We ran rVV10 on rhombohedral GeCr₂SiTe₆ [R3, rhombohedral] and found that its net magnetic moment μ is 0.60 Bohr magnetons per atom.
We ran r²SCAN on trigonal ReTiSSe₃ [P3m1, trigonal] and found that its net magnetic moment μ is 0.11 Bohr magnetons per atom.
When orthorhombic CoFe₄ [Fmmm, orthorhombic] is calculated with PBEsol, the net magnetic moment μ is 2.19 Bohr magnetons per atom.
We ran PBE on TaVTe8 [P422] and found that its net magnetic moment μ is 0.05 Bohr magnetons per atom.
We ran PBEsol on KLaRu2O6 [I-42m] (+1.5% biaxial strain in the (001) plane) and found that its net magnetic moment μ is 0.08 Bohr magnetons per atom.
We ran r²SCAN+rVV10 on tetragonal VMgPCl [P4/mmm, tetragonal] and found that its net magnetic moment μ is 0.00 Bohr magnetons per atom.
We ran r²SCAN on trigonal Re₂VKO₈ [P3̄m1, trigonal] and found that its net magnetic moment μ is 0.32 Bohr magnetons per atom.
When a sheet of Mn4Se3Te (+1.5% uniaxial strain along a shortest lattice vector, other dimensions held) is calculated with PBEsol, the net magnetic moment μ is 0.69 Bohr magnetons per atom.
When a sheet of VSnS2Se2 (on the lattice of TaSnS2Se2) is calculated with PBE, the net magnetic moment μ is 0.13 Bohr magnetons per atom.
We ran PBE on rhombohedral manganese monosulfide [R3̄m, rhombohedral] and found that its net magnetic moment μ is 0.00 Bohr magnetons per atom.
When Cr5P4I4 [P3m1] (+1% biaxial strain in the (0001) plane) is calculated with PBEsol, the net magnetic moment μ is 0.97 Bohr magnetons per atom.
When orthorhombic VWNb₂O₈ [Cmm2, orthorhombic] is calculated with PBEsol (remark: not the ground state), the net magnetic moment μ is 0.19 Bohr magnetons per atom.
We ran TPSS on tetragonal GaInMn₆C₂ [P4/mmm, tetragonal] (biaxially strained by +1.5% in the (001) plane) and found that its net magnetic moment μ is 1.26 Bohr magnetons per atom.
We ran AM05 on Mg7Ti [P-6m2] (+0.75% biaxial strain in the (0001) plane) and found that its net magnetic moment μ is 0.17 Bohr magnetons per atom.
When orthorhombic VNa₂O₃ [Cmc2₁, orthorhombic] is calculated with PBEsol, the net magnetic moment μ is 0.17 Bohr magnetons per atom.
Experimentally, Ni (Fm-3m) has a saturation moment per atom of 0.6 μB (bulk). We ran PBE on hcp nickel [P6₃/mmc, hexagonal] and found that its net magnetic moment μ is 0.64 Bohr magnetons per atom.
We ran PBE on trigonal CuNiCo [P3m1, trigonal] (-0.8% [112̄0] uniaxial strain) and found that its net magnetic moment μ is 0.73 Bohr magnetons per atom.
When a sheet of CrPS4 is calculated with LDA, the net magnetic moment μ is 0.50 Bohr magnetons per atom.
We ran PBEsol on EuSrAsI [R3m] (+6.75% shear strain between [1-100] and [0001]) and found that its net magnetic moment μ is 1.75 Bohr magnetons per atom.
We ran rev-vdW-DF2 on CrFeCl4 [Cm] and found that its net magnetic moment μ is 1.31 Bohr magnetons per atom.
When orthorhombic NbVO₄ [Cmmm, orthorhombic] (biaxially strained by +3% in the (010) plane) is calculated with PBE+rVV10L, the net magnetic moment μ is 0.32 Bohr magnetons per atom.
Experiment gives CoFe (phase not stated) a saturation moment per atom of 2.4 μB (293 K). When CoFe [C2/m] is calculated with TPSS, the net magnetic moment μ is 2.20 Bohr magnetons per atom.
When tetragonal CuBa₂TeO₆ [I4/mmm, tetragonal] (biaxially strained by +3% in the (110) plane) is calculated with PBEsol, the net magnetic moment μ is 0.08 Bohr magnetons per atom.
We ran PBE on monoclinic MnWB₈ [P2/m, monoclinic] and found that its net magnetic moment μ is 0.06 Bohr magnetons per atom.
We ran r²SCAN on cubic V₂LiO₄ [Fd3̄m, cubic] (Imma input geometry) and found that its net magnetic moment μ is 0.43 Bohr magnetons per atom.
When trigonal CrNbN₂ [P3m1, trigonal] (same cell size and shape as NbVN₂) is calculated with PBE, the net magnetic moment μ is 0.35 Bohr magnetons per atom.
When PbRuO3 [Pm-3m] (at 7.5 GPa) is calculated with r²SCAN, the net magnetic moment μ is 0.41 Bohr magnetons per atom.
When monoclinic NbVSe₄ [P2₁/c, monoclinic] ((001)-layered antiferromagnetic order) is calculated with PBEsol, the net magnetic moment μ is 0.00 Bohr magnetons per atom.
When CrS2 [P-3m1] (+1.6% biaxial strain in the (0001) plane, other dimensions held) is calculated with rev-vdW-DF2, the net magnetic moment μ is 0.70 Bohr magnetons per atom.
When Zn2NiO3 [P-3m1] is calculated with PBE+U, the net magnetic moment μ is 0.00 Bohr magnetons per atom.
When tetragonal YDyN₂ [P4/mmm, tetragonal] is calculated with LDA, the net magnetic moment μ is 1.26 Bohr magnetons per atom.
When hexagonal ferrous selenide [P6₃/mmc, hexagonal] is calculated with PBEsol, the net magnetic moment μ is 0.93 Bohr magnetons per atom.